Within r²SCAN, ZrO₂ with tantalum on 12.5% of its cation sites and charge-compensating vacancies on 3.12% of its cation sites, in the polar orthorhombic Pca2_1 phase (σ = 0, Zr₂₇Ta₄O₆₄ SQS (one configuration), monodomain, direction 1 = longest axis, direction 3 = +P defined from the fluorite structure) (remark: not checked against measurements) is found to have a piezoelectric coefficient e33 of -1.87 C m⁻², a piezoelectric coefficient e31 of -2.37 C m⁻², a piezoelectric coefficient e32 of -1.99 C m⁻², a piezoelectric coefficient e15 of -0.30 C m⁻² and a piezoelectric coefficient e24 of 0.90 C m⁻².
Within r²SCAN+rVV10, the reaction Y-O + H2O → Y-OH + H-O of one molecule with one Y-O bond in non-crystalline Y₂Si₂O₇ (one 2.39 Å bond, chosen for its low-lying saddle point, between the attacked Y (bonded to 8 O) and the leaving O (bonded to 1 Si and 2 Y, at 92° and 112° to the bond)) (remark: a learned potential made the glass; other bonds change too; the molecule falls apart with no barrier) is found to have a reaction-energy zero-point correction ΔZPE (free gas and pristine glass as reference) of 0.10 eV.
Within HSE06, a Gd substitutional on Ga (GdGa) in corundum-type Ga₂O₃ is found to have a lowest charge state that is stable of 0.00 e.
Within ωB97M-V//ωB97X-D3(BJ), the gas-phase dissociative ionization e⁻ + Ir(MeCp)(CO) → Ir(CO) + MeCp⁺ + 2 e⁻ (remark: not checked against measurements; a ground state's spin is unsure) is found to have a thermochemical threshold at 0 K of 11.16 eV.